Computed values

C₁₄H₉IN₂ (space group No. 2) by r2SCAN+rVV10 -> stiffness coefficient c44 9.1 GPa, stiffness coefficient c55 4.9 GPa, stiffness coefficient c66 3.4 GPa, stiffness coefficient c14 0.6 GPa, stiffness coefficient c15 0.0 GPa, stiffness coefficient c16 0.0 GPa
ordered Ge₀.₅Si₀.₅ (space group No. 187) by r²SCAN -> stiffness coefficient c11 179 GPa, stiffness coefficient c12 44.9 GPa, stiffness coefficient c13 26.7 GPa, stiffness coefficient c33 204 GPa, stiffness coefficient c44 49.7 GPa